Simulation summary

an O vacancy near the interface of SiO₂ on the (0001) and (000-1) faces of 4H-SiC (3.1 Å into the amorphous SiO2 from interface 1, the Si face, (0001), of 4H-SiC against SiO2, total charge 0, reaction: Si-Si + H2O → Si-OH + H-Si) was studied in r2SCAN+rVV10 (remark: one path at one site in one model; a route with other bond changes is lower; more than one step, with one saddle converged; not checked against measurements), where its forward activation energy equals 3.01 eV and its ETS − EFS equals 3.89 eV.

Within LC-ωPBE, a Si dangling bond (backed by three Si, a model of the Pb1 centre) near the interface of model 3 of the SiO₂/Si(001) interface (1.0 Å into the Si from interface 1, total charge 0, reaction: Si• + H2 → Si-H + H) (remark: one path at one site in one model; the same calculation in HSE06 missed its lab check) is found to have a forward activation energy of 1.19 eV, an ETS − EFS of 0.19 eV and a ΔE = E_final − E_initial of 1.00 eV.